crystal  space group  method  result
δ-Tm2S3  P21/m  r2SCAN  average volume of thulium atoms by Bader partitioning 14.5 Å³; average volume of sulfur atoms by Bader partitioning 28.2 Å³
Ir1 O12 Rb2 U3  R-3m, no. 166  r2SCAN  minimum iridium–oxygen bond distance d_min 1.97 Å; minimum uranium–oxygen bond distance d_min 2.01 Å; minimum rubidium–oxygen bond distance d_min 3.37 Å